Computed values

We ran DFT-r2SCAN on a slab model of the (11-20) surface of SnInAu2 (thickness ≈ 8 Å, indices referred to the ordered cell, Bi substituted for the outermost In) and found that its N(E) within ~0.2 eV of E_F is 0.407 states/eV per atom.
When La6GaSn2 (P-62m) is calculated with OFR2, the N(E) within ~0.2 eV of E_F is 1.082 states/eV per atom.
We ran HISS on the (10-10) facet of hexagonal BiSn2Cu3 (P63/mmc, hexagonal) (7.3-Å-thick slab) and found that its N(E) within ~0.2 eV of E_F is 0.339 states/eV per atom.
When the (001) facet of tetragonal Pb8Te (I4/mmm, tetragonal) (5.0-Å-thick slab) is calculated with DFT-HSE06 (remark: doubtful), the N(E) within ~0.2 eV of E_F is 0.163 states/eV per atom.
We ran rVV10 on a nanosheet of monoclinic Mo2TaS6 (Cm, monoclinic) (2-layer) and found that its N(E) within ~0.2 eV of E_F is 0.337 states/eV per atom.
We ran DFT-PBEsol on the (11-20) facet of hexagonal PtRu5 (P-6m2, hexagonal) (6.8-Å-thick slab) and found that its N(E) within ~0.2 eV of E_F is 1.351 states/eV per atom.
When the (110) facet of cubic CoRhHfSc (F-43m, cubic) (8.9-Å-thick slab) is calculated with DFT-r2SCAN, the N(E) within ~0.2 eV of E_F is 0.544 states/eV per atom, the spin polarization near the Fermi level is -8.30 % and the maximum site-projected spin moment is 1.428 μB.
When the (001) facet of monoclinic PtSbAs (P21/c, monoclinic) (9.4-Å-thick slab) is calculated with DFT-PBEsol, the N(E) within ~0.2 eV of E_F is 0.263 states/eV per atom.
We ran DFT-PBEsol on the (001) facet of tetragonal SnNbHf (I4/mmm, tetragonal) (22.7-Å-thick slab) and found that its N(E) within ~0.2 eV of E_F is 0.523 states/eV per atom.
We ran DFT-r2SCAN on a (11-20) film of Co2Ni7 (about 8 Å thick ({211} on the underlying cubic axes), with Fe for the outermost Ni) and found that its N(E) within ~0.2 eV of E_F is 0.885 states/eV per atom, its spin polarization near the Fermi level is -70.53 % and its maximum site-projected spin moment is 3.164 μB.
We ran DFT-HSE06 on tetragonal WTa5 (P4/mmm, tetragonal) and found that its N(E) within ~0.2 eV of E_F is 0.886 states/eV per atom.
When the (001) surface of WGe2 (Pnma) (17.1 Å film) is calculated with BEEF-vdW, the N(E) within ~0.2 eV of E_F is 0.305 states/eV per atom.